Simulation summary

crystal  space group  case  method  strain energy Es [meV/atom]  mean in-plane stress (negative in compression) [GPa]
fcc Ir  Fm-3m  -1.5% biaxial strain in the (001) plane  GFN1-xTB (tight binding)  8.323  -6.212